DFT results

[LDA] SnTaNbO6 (010) surface [Cm], 5.8 Å thick layer (remark: doubtful: it includes the strain energy of another functional's geometry): γ_surf = 0.8 J m⁻²
[PBEsol+DMFT] CoPtNi3Al5 [P4mm]: largest screened d-shell local moment in the paramagnetic phase = 0.200 μB, largest instantaneous d-shell magnetic moment = 1.325 μB
[r²SCAN] Ca5Bi3O12 [P-62m], neutral Ca vacancy (7-fold site), 40-atom cell, from the pure elements: defect formation enthalpy ΔH_f = 6.3 eV
[r²SCAN] Nb10Ga6C [P-31m]: DOS near E_F (about ±0.4 eV) = 0.515 states/eV per atom
[r²SCAN+SOC] Ca2PdIn [P4/mmm], Cd_In center, 1 of 8 replaced: DOS near E_F (about ±0.4 eV) = 0.483 states/eV per atom
[HSE06] Ta2SnO6 (110) surface [C2/m], 10.6 Å thick layer: CBM depth below vacuum = 4.0 eV
[HSE06] La2Pd6BSn [C2/m]: DOS near E_F (about ±0.4 eV) = 0.410 states/eV per atom
[GGA-PBEsol] La2In (001) surface [Pnma], 4.9 Å thick layer: computed bandgap energy = 0.0 eV
[optPBE-vdW] TaNb2Al (110) surface [P4/mmm], 7.2 Å thick layer (remark: doubtful: it includes the strain energy of another functional's geometry): γ_surf = 2.2 J m⁻²
[BEEF-vdW] Zr4PtAg [P4/mmm], neutral Ag-on-Zr antisite (14-fold site), 24-atom cell, from the pure elements (remark: doubtful: it includes the strain energy of another functional's geometry): defect formation enthalpy ΔH_f = 0.9 eV
[r²SCAN+SOC] ZrAg5 [P4/mmm], (110) surface, 6.2 Å film (remark: doubtful: it includes the strain energy of another functional's geometry): γ_surf = 1.2 J m⁻²
[PET-MAD-S 1.6 (machine-learned potential)] Pt2GaSi [P21/m], neutral V_Si center, relative to the pure elements, supercell of 32 atoms: defect formation enthalpy ΔH_f = 2.0 eV